Computed values

V2NiCu (P4/mmm), neutral Cu-on-Ni antisite (Cu_Ni), 36 atoms/cell
functional: DFT-r2SCAN
avg. 1NN radial relaxation around the defect (+ outward, − inward): 0.019 Å
maximum change in position of a host atom: 0.030 Å

BaLa2Se3 (P-3m1), neutral La-on-Ba antisite (La_Ba), 24 atoms/cell
functional: DFT-r2SCAN
avg. 1NN radial relaxation around the defect (+ outward, − inward): -0.114 Å
maximum change in position of a host atom: 0.114 Å

LuPd2Si2 (I4/mmm), neutral Pd vacancy, 25-atom cell
functional: DFT-r2SCAN
avg. 1NN radial relaxation around the defect (+ outward, − inward): -0.101 Å
maximum change in position of a host atom: 0.101 Å

Ti2Rh9Zn (P4/mmm), neutral Ti-on-Zn antisite, 48-atom cell
functional: DFT-r2SCAN
avg. 1NN radial relaxation around the defect (+ outward, − inward): 0.003 Å
maximum change in position of a host atom: 0.043 Å

InGa4BAs6 (P-4m2), neutral B-on-As antisite (B_As) (next to 2 Ga and 2 In), 24 atoms/cell
functional: DFT-r2SCAN
avg. 1NN radial relaxation around the defect (+ outward, − inward): -0.310 Å
maximum change in position of a host atom: 0.335 Å

niobium gallium carbide (Nb2GaC) (R3m), neutral Nb-site vacancy (V_Nb) (site 1 of 2), 28 atoms/cell
functional: DFT-r2SCAN
avg. 1NN radial relaxation around the defect (+ outward, − inward): 0.015 Å
maximum change in position of a host atom: 0.114 Å

ordered PbSe0.375Te0.625 (Pmm2), neutral Te-site vacancy (V_Te) (site 2 of 3), 32 atoms/cell
functional: DFT-HSE06
avg. 1NN radial relaxation around the defect (+ outward, − inward): -0.145 Å
maximum change in position of a host atom: 0.410 Å

Ti3TaAl8 (Amm2), neutral Ti-site vacancy (V_Ti) (site 1 of 3), 36 atoms/cell
functional: DFT-r2SCAN
avg. 1NN radial relaxation around the defect (+ outward, − inward): -0.029 Å
maximum change in position of a host atom: 0.107 Å